r²SCAN gives a neutral Se-on-Pt antisite (site 2 of 2) in Zr2Pt3Se10 (space group P-3m1) (45-atom cell) a D(E) averaged from about 0.4 eV below to about 0.4 eV above EF of 0.154 states/eV per atom.
HSE06 gives Au replacing Zn in ZnPdHf2Ge2 (space group Pmc21, #26) (1 in 4) a D(E) averaged from about 0.4 eV below to about 0.4 eV above EF of 0.367 states/eV per atom.
r²SCAN+rVV10 predicts that Zn replacing Co (site 1 of 6) in PdCo (space group P3m1, #156) (16.7% Zn) has a D(E) averaged from about 0.4 eV below to about 0.4 eV above EF of 0.831 states/eV per atom, a spin polarization near the Fermi level of -53.32 %, a total magnetization of the cell of 11.41 μB and a largest single-site spin moment (m_max) of 2.114 μB.
LDA gives a neutral Ba vacancy in BaZnIn3 (space group I4mm) (25-atom cell) a D(E) averaged from about 0.4 eV below to about 0.4 eV above EF of 0.418 states/eV per atom.